Computed values

Crystal; Symmetry; System; Functional; Result
Ni3GaSi5 (1 0 1) surface; Imm2; treated as non-magnetic; r²SCAN; surface energy 1.28 J/m^2
Ba6Sc2Al3IrO15; P-6m2; (0001) surface; r²SCAN; surface energy 1.23 J/m^2
Ce2MgZr5N10; Cm; -; r²SCAN; cell volume per atom 12.8 A^3/atom
Ge3Si5; Pmma; -; the study of doping limits (r²SCAN+rVV10, against HSE06's band edges); "Fermi-level limit for hole doping, measured upward from the top of the valence band -1.57 eV; n-type doping limit below the CBM -1.10 eV"